Within r2SCAN meta-GGA, the recoil ejection of SiCl from the surface of (111) face of silicon with one chlorine atom bonded to each outermost atom (kick 50° from the outward normal at a random open azimuth to the group SiCl as a whole, which has 3 Si-Si bonds to the surface and whose Si lies 2.06 Å below the highest atom, 1.15 nm² cell at 0 K) (remark: this method missed its lab check on differences between elements' cohesive energies) is found to have a neutral SiCl removal energy at frozen geometry of 6.14 eV.